Calculated properties

Q: What does r2SCAN meta-GGA give for CoSn (P6/mmm)?
A: The volume is 17.1 Å³/atom.